Within transition-state theory with Eckart tunneling on r²SCAN-D4//ωB97X-D3(BJ) (ωB97X-V for some structures), the gas-phase formation of MoH2Cl3 and SiH3Cl from MoHCl4 and SiH4 via ligand exchange (remark: not checked against measurements) is found to have a log₁₀ of the second-order rate constant (cm³ molecule⁻¹ s⁻¹) in the infinite-pressure limit at 100 °C of -20.6, a log₁₀ of the second-order rate constant (cm³ molecule⁻¹ s⁻¹) in the infinite-pressure limit at 200 °C of -19.2, a log₁₀ of the second-order rate constant (cm³ molecule⁻¹ s⁻¹) in the infinite-pressure limit at 300 °C of -18.2 and a log₁₀ of the second-order rate constant (cm³ molecule⁻¹ s⁻¹) in the infinite-pressure limit at 400 °C of -17.4.
The reaction O-H* + Sn(NMe2)4 → O-Sn(NMe2)3* + HNMe2 (first ligand exchange) on hydroxylated monoclinic ZrO2(-111), with 2.3 terminal OH, 2.3 bridging OH and 2.3 H2O per nm² (1.33 nm² cell) was studied in rev-vdW-DF2//r²SCAN+rVV10 (remark: r2SCAN+rVV10 missed its lab check on barriers; a barrierless path may exist; a lower path may exist; the path ends above the lowest product, and the step's own rise may be far lower), where its ΔE‡_overall, largest rise from any state to a subsequent one, desorption step included equals 0.90 eV.
Pd_i in cubic tungsten [Pm-3n] was studied in DFT (r2SCAN), where its q_Bader(Pd) equals -1.11 e, its Pd site moment, m(Pd) equals 0 μ_B, its relaxation volume equals 22.0 Å³ and its shortest Pd-W interatomic distance equals 2.33 angstrom.
Y substituting for Hf at the (100) twin boundary in monoclinic HfO2 (substituting for Hf 1.1 Å from the boundary plane, charge -1, one solute atom per 1.10 nm²) was studied in DFT (r2SCAN) (remark: not checked against measurements; no finite-size charge correction), where its bulk-to-segregation-site energy difference for the solute, substitutional in bulk HfO2 as reference (negative = exothermic segregation) equals -0.06 eV.
Within DFT (PBEsol), the band of the antisymmetric Si-C stretch of CH3 bonded to Si (mixed with the rock of CH3 bonded to Si; 2 modes per cell) at the reacting site after the step Si-H* + SiMe3(NMe2) → Si-SiMe3* + HNMe2 on hydrogen-covered (100) face of Si0.5Ge0.5 (2×1 phase, one H bound to each dimer atom) (1.2 nm² cell) (remark: one random arrangement of the alloy; the product may have lower forms) is found to have a harmonic freq. (intensity-weighted avg.) of 671 cm⁻¹.
Within RPBE//r²SCAN+rVV10, the etch step (*Ge)2(*GeF)GeF + MeOH(g) → (*Ge)2(*GeF)Ge(OCH3) + HF(g) (MeOH replacing F) on (2×1)-reconstructed Ge(100) surface with each dimer atom capped by a single F (1.28 nm² cell) (remark: r2SCAN+rVV10 missed its lab check on barriers) is found to have a barrier height ΔE‡ above the adsorbed pre-reaction complex of 0.47 eV, a transition-state energy minus the sum of the isolated reactant energies of 0.36 eV, an Ea,rev (from adsorbed products) of 0.31 eV and a ΔE_overall (maximum of later-state minus earlier-state energy, incl. desorption) of 0.47 eV.
An ordered monolayer of the phosphonic acid C7H9O3P (R-PO(OH)2 → RPO3H* + H*, R = benzyl, H* on a surface anion) on unfunctionalized GaN(10-10) (2.43 molecules per nm², 2 per cell) was studied in BEEF-vdW on rev-vdW-DF2 geometries (remark: this kind of calculation missed its lab check; such changes were mostly too negative; protons moved, so the layer isn't quite the equation's product), where its ΔWF upon coating (vacuum-level offset, band bending not included) equals 0.46 eV.
the gas-phase dipolar dissociation e⁻ + Cr(CO)4(NH3) → Cr(CO)3(NH3)⁻ + CO⁺ + e⁻ was studied in B2GP-PLYP-D3(BJ)//ωB97X-D3(BJ) (remark: not checked against measurements; the double hybrid and the other functionals disagree; spin-contaminated), where its Eth (thermochemical, 0 K) equals 16.32 eV.
Within r²SCAN+rVV10, a surface Rh atom (bonded to 9 Rh, and to W of the adsorbate; 0.2 Å above the adsorbate-free surface's top heavy atom) beside the adsorbed product of the step WF6 → WF5* + F* on bare (111)-oriented rhodium surface (coverage 1.01 per nm²) (remark: the product may have lower forms) is found to have a d_min(Rh–Rh) of 2.68 angstrom, a largest bond length d(Rh–Rh) of 2.83 angstrom and a r(Rh_surf–W_ads) of 2.32 angstrom.
Within rev-vdW-DF2//r²SCAN+rVV10, the reaction F* + H* → HF(g) (recombinative desorption) at the two atoms of one dimer (Si-F and Si-H) on 3C-SiC(001)-2x1, H-covered except at the site (1.52 nm² cell) (remark: r2SCAN+rVV10 missed its lab check on barriers; no saddle was found) is found to have an activation energy Ea of 3.98 eV.
An In atom (bonded to 5 O; to 6 O without the defect; 2.87 Å from the defect) at an O vacancy holding two H (charge 0; as two H on metals; the missing O was bonded to 4 In; nearest metals In at 2.1 Å, In at 2.2 Å, In at 2.4 Å, In at 2.9 Å and In at 3.9 Å) in amorphous In2O3 was studied in DFT (r2SCAN) (remark: not checked against measurements; a learned potential made the glass; with the core hole its sign may differ), where its initial-state In 1s core-level shift (CLS) from the mean In binding energy in the defect-free film equals -0.07 eV and its initial-state In 1s core-level binding energy shift relative to the same atom in the defect-free structure equals -0.04 eV.
the reaction cyclo[CCHCHCHCH]* → CHCHCHCHC* on Al/Ru-terminated RuAl(110) was studied in rev-vdW-DF2 (remark: this method missed its lab check), where its ETS − EIS, with the adsorbed reactant as initial state equals 0.54 eV.